Mg7Ga3 (C2/m) | r2SCAN meta-GGA | elastic constant (C44): 24.0 GPa | elastic constant (C55): 11.9 GPa | elastic constant (C66): 25.4 GPa | elastic constant (C15): -0.2 GPa | elastic constant (C25): 0.8 GPa | elastic constant (C35): -3.2 GPa
CsRbHfF6 (P-31c) | HSE06 hybrid DFT | calculated band gap: 8.75 eV